Within r2SCAN+rVV10, the etch step (*Si)2(*SiF)SiF + F2(g) → (*Si)2SiF2 + *SiF2 (F2 breaking the Si-Si dimer bond; doped with As; As in place of a subsurface Si, two bonds from the site) on F/Si(100)-(2×1) with F-Si-Si-F dimers (1.18 nm² cell) (remark: a state is metallic, and so sensitive to the k-mesh; for very heavy doping, and the dopant's effect is uncertain by about 0.1 eV) is found to have a zero-point term in the energy of reaction, referenced to the separated reactants of 0.09 eV. The etch step (*Br)2(*O)2(*OH)3YBr → the surface without it + YBr3(g) (YBr3 leaving; once the site has reacted with 3 HBr) on bare bixbyite Y2O3(111) surface (1.94 nm² cell) was studied in r2SCAN+rVV10, where its ΔZPE for the step to the separated products equals -0.03 eV. The etch step (*N)2(*NH)SiF + HCl(g) → (*N)(*NH)SiClF + *NH (HCl breaking the Si-N back bond (to *N)) on amorphous Si3N4 surface terminated with 4.3 NH2 and 4.3 NH per nm² (at the Si that starts bonded to F at 1.61, N at 1.70, N at 1.78 and N at 1.82 Å, whose 1.78 Å bond breaks, 1.16 nm² cell) was studied in r2SCAN+rVV10 (remark: its edge-sharing tetrahedra may be unusually reactive; one patch of a glass that a learned potential made; one site of one small amorphous model; the surface is metastable, as it has a lower form), where its zero-point term in the energy of reaction, referenced to the separated reactants equals 0.18 eV. Within r2SCAN+rVV10, the ligand transfer F* + BBr3 → Br* + BFBr2, which hands Br to a top Zn atom (originally bonded to 5 F) on ZnF2 (110) surface (1.65 nm² cell) (remark: the product has a lower form) is found to have a zero-point correction to ΔEr, non-interacting reactants to non-interacting products of 0.02 eV. The reaction H2(g) + Cl* → H* + HCl(g) (exchange with a surface group; the molecule's H atom bonds to the surface group's Cl atom, and the rest of the molecule stays on the surface) at a surface Ga atom on GaP(110), otherwise clean (a neighbouring P bears H, 1.25 nm² cell) was studied in r2SCAN+rVV10, where its reaction zero-point energy change ΔZPE (infinitely separated reactants to infinitely separated products) equals 0.07 eV. Within r2SCAN+rVV10, the reaction Si-O + HCl → Si-Cl + H-O of one molecule with one Si-O bond in amorphous Si4O5N2 (at one 1.63 Å bond picked for a low transition state, with the attacked Si bonded to 3 O and 1 N, and the leaving O to 2 Si at an angle of 131° to the bond) (remark: a learned potential made the glass; the attacked bond doesn't fully break) is found to have a ZPE correction to the reaction energy (from the gas-phase molecule and pristine glass) of 0.14 eV. Within r2SCAN+rVV10, the reaction Sn-O + H2O → Sn-OH + H-O of one molecule with one Sn-O bond in amorphous SnO2 (at one 2.22 Å bond picked as typical, with the attacked Sn bonded to 7 O, and the leaving O to 3 Sn at angles of 113° and 139° to the bond) (remark: a learned potential made the glass; other bonds change too; the attacked bond doesn't fully break) is found to have a ZPE correction to the reaction energy (from the gas-phase molecule and pristine glass) of 0.15 eV. Within r2SCAN+rVV10, the reaction La-O + HBr → La-Br + H-O of one molecule with one La-O bond in La2Si2O7 (amorphous) (at one 2.64 Å bond picked for a low product, with the attacked La bonded to 9 O, and the leaving O to 3 La at angles of 95° and 138° to the bond) (remark: a learned potential made the glass; other bonds change too; the molecule falls apart with no barrier; the attacked bond doesn't fully break) is found to have a ZPE correction to the reaction energy (from the gas-phase molecule and pristine glass) of 0.16 eV.